ordered In₀.₅Al₀.₅Sb (P-4m2, No. 115), -1% uniaxial strain along [100]
functional: PBE0
calculated Eg^dir: 1.915 eV